crystal	space group	functional	result
CaPd5In2	Immm	r2SCAN	field gradient Vzz (Ca) 2.17 ×10²¹ V/m²; field gradient's asymmetry (Ca) 0.54; quadrupole coupling size (Ca) 2.14 MHz; highest NQR line (Ca) 0.444 MHz; field gradient Vzz (In) -15.1 ×10²¹ V/m²; field gradient's asymmetry (In) 0.04
EuZn2Sb2	P-3m1	r²SCAN+rVV10	field gradient Vzz (Eu) 1.05 ×10²¹ V/m²; field gradient's asymmetry (Eu) 0.00; quadrupole coupling size (Eu) 23.0 MHz; highest NQR line (Eu) 6.91 MHz; field gradient Vzz (Zn) 0.68 ×10²¹ V/m²; field gradient's asymmetry (Zn) 0.00
orthorhombic Sr4NiTaO8	Cmmm	r²SCAN+U	field gradient Vzz (Ni) 7.78 ×10²¹ V/m²; field gradient's asymmetry (Ni) 0.02; quadrupole coupling size (Ni) 30.5 MHz; highest NQR line (Ni) 15.2 MHz; field gradient Vzz (Ta) 7.00 ×10²¹ V/m²; field gradient's asymmetry (Ta) 0.03
monoclinic (N2H6)(HPO3F)2	C2/c	r²SCAN+rVV10	field gradient Vzz (F) 17.0 ×10²¹ V/m²; field gradient's asymmetry (F) 0.05